DFT results

Crystal & Space group & Functional & Result \\
\hline
C$_{22}$H$_{16}$O$_{2}$ & Pc & r²SCAN+rVV10 shifted to the HSE06 gap & refractive index at long wavelengths 1.89; electronic permittivity 3.59; refractive index at 589 nm 1.99; birefringence at long wavelengths 0.430; birefringence at 589 nm 0.534; Abbe number 10 \\
Rh$_{3}$Sn$_{2}$Ge & Cmcm & r2SCAN & nearest neighbours (Rh–Ge) 2.46 Å; nearest neighbours (Rh–Sn) 2.70 Å \\
BaYCuSe$_{3}$ & Cmcm & r²SCAN+rVV10 & bulk over shear modulus 1.84; longitudinal sound speed 4.01 km/s; transverse sound speed 2.25 km/s; mean sound speed 2.50 km/s; Debye temperature 253 K; minimum lattice thermal conductivity 0.55 W/(m K) \\
Y$_{2}$Te & Pnma & r²SCAN+rVV10 & states at Fermi level with spin-orbit coupling 0.70 per eV per atom \\
Bi$_{2}$TiO$_{5}$ & Pnma & r2SCAN & gap slope with pressure -85.4 meV/GPa; calculated gap slope with log volume 4.19 eV; calculated least direct gap slope with log volume 4.08 eV; hydrostatic bulk modulus 49.1 GPa \\
C$_{17}$H$_{8}$Br$_{2}$O$_{3}$ & C2/c & r²SCAN+rVV10 & distance to the next valence band 0.20 eV \\
LaAg$_{2}$Bi$_{2}$ & Cmcm & r²SCAN+rVV10 & bulk modulus 65 GPa \\
Np$_{2}$Rh$_{3}$Pt$_{3}$ & Pmmm & r2SCAN & states at the Fermi level per eV per atom of its element (Np 6d) 0.25; states at the Fermi level per eV per atom of its element (Np 5f) 0.61; states at the Fermi level per eV per atom of its element (Rh 4d) 1.25; states at the Fermi level per eV per atom of its element (Pt 5d) 0.68 \\